Calculated properties

## Ag2CaGeS4 (I222), uniaxial [100] strain of -0.75%
GW (G0W0@HSE06) results
theoretical E_gap: 1.69 eV

## beryllium zinc telluride (Be3Zn2Te5) (R3m)
PBEsol results
static dielectric constant κ: 9.7

## akimotoite (magnesium metasilicate), uniaxial [0001] strain of +3%
PBEsol results
lowest optical-branch frequency at the BZ center (negative for an imaginary mode): 259.6 cm-1
mean κ_lat (T = 300 K): 19.31 W/(m·K)
in-plane (⊥ c) lattice thermal conductivity at 300 K: 22.08 W/(m·K)
lattice thermal conductivity in the c direction at 300 K: 13.78 W/(m·K)
directionally averaged lattice thermal conductivity at 300 K without isotope scattering: 19.62 W/(m·K)
experimental value: unstrained MgSiO3 (enstatite, Pbca): thermal conductivity 4.34 W/(m K) (293 K), thermal conductivity 4.47 W/(m K) (293 K)

## ordered HfTe0.5Se0.5S4 (P-1)
optB88-vdW results
remark: doubtful: it includes the strain energy of another functional's geometry
formation energy referenced to the C2/m phases of HfTeS4 and HfSeS4: 4.167 meV per atom

## SnHf4PN2 (P-6m2)
HSE06 results
theoretical E_gap: 0.00 eV

## zirconium nickel silicide (ZrNi2Si2) (I4/mmm), -2.25% (110) biaxial strain, out-of-plane dimension fixed
HSE12s results
remark: without LO-TO splitting
highest-frequency Γ mode without LO–TO splitting: 531 cm-1

## TlP (I4/m), at 1 GPa
LDA results
theoretical E_gap: 0.00 eV

## K2MgGeSe4 (I-42m), +1.2% biaxial strain in the (110) plane
PBEsol results
V/N: 26.6 Å³/atom

## titanium niobium tantalum carbide (TiNb2TaC4) (Pmmm)
PBEsol results
remark: without LO-TO splitting
highest-frequency Γ mode without LO–TO splitting: 662 cm-1

## V3Cr (P4/mmm)
PET-OMat-S (machine-learned potential) results
formation energy per atom: -0.04 eV/atom

## indium arsenate (Cmcm)
PBEsol results
direction-averaged hole mass mh (harmonic mean): 1.665 m0
modulus of rigidity (Hill average): 40.88 GPa
aggregate Young's modulus Y (VRH): 104.3 GPa
νH: 0.275
speed of sound (longitudinal, polycrystalline): 4.966 km/s

## Ta2NbAsP2 (Amm2)
LDA results
V/N: 15.9 Å³/atom

## MgLaAg2Al intermetallic (I-4m2)
PBEsol results
remark: without LO-TO splitting
highest-frequency Γ mode without LO–TO splitting: 268 cm-1

## chalcopyrite CuGaTe2 (I-42d), +1% uniaxial strain along [100]
HSE06 results
lattice constant c: 11.99 Å
mass per unit volume: 5.815 g/cm^3
average nearest-neighbor distance ⟨dNN⟩: 2.610 Å
minimum first-shell distance around Te: 2.599 Å
maximum distance from Te to its first-shell neighbors: 2.645 Å
mean strain normal to the load axis: -0.335 %
experimental value: unstrained CuGaTe2 (chalcopyrite, I-42d): a = 6.013, c = 11.93 Å (298 K), density 5.99 g/cm³

## ordered CaCd0.5Zn1.5Se3 (P3m1)
PBEsol results
V/N: 26.9 Å³/atom

## yttrium indium phosphide (YIn4P5) (I-4m2)
PET-OMat-S (machine-learned potential) results
compression modulus: 57 GPa